Computed values

formula  space group  case  theory  remark  result
ordered In$_{0.25}$Al$_{0.75}$P$_{0.5}$As$_{0.5}$  P3m1  on the lattice of GaAl3P2As2  DFT (PBEsol)  -  ⟨d$_{NN}$⟩ 2.390 Å; mean distance d$_{avg}$ of the 4 nearest atoms from the In site 2.506 Å
WSSe  P$\bar{6}$m2  -  GFN1-xTB (tight binding)  -  atomic volume 17.9 Å3/atom
Hf$_2$TiN$_3$ (hafnium titanium nitride)  P$\bar{3}$m1  -1.5% biaxial strain in the (0001) plane  vdW-DF-cx  -  DOS within ~0.2 eV of E$_F$ 0.322 states/eV per atom
Ti$_3$Pt$_3$Ge$_2$Si  I$\bar{4}$m2  +3% biaxial strain in the (001) plane  DFT (PBE)  -  unit cell dimension a 4.337 Å; c 17.27 Å; density 9.220 g/cm3; ⟨d$_{NN}$⟩ 2.594 Å; d$_{min}$(Ti–first shell) 2.574 Å; maximum first-shell bond length around titanium 2.618 Å
CdZn5S5Se  P3m1  -1% biaxial strain in the (11-20) plane  HSE06@PBE  -  calculated band-gap energy 2.23 eV
NiPS3  -  sheet  optB88-vdW  doubtful; without LO-TO splitting  highest phonon wavenumber at q = 0 (without LO–TO splitting) 512 1/cm
intermetallic Ni$_2$RuCuAl$_2$  P$\bar{4}$m2  at 20 GPa  SevenNet-l3i5 (machine-learned potential)  doubtful: it relaxed to a cell whose proportions differ from the given one's by over 8%  atomic volume 13.2 Å3/atom
BeHg2ZnTe4  Pmm2  -  SevenNet-0 (machine-learned potential)  -  enthalpy of formation -0.29 eV/atom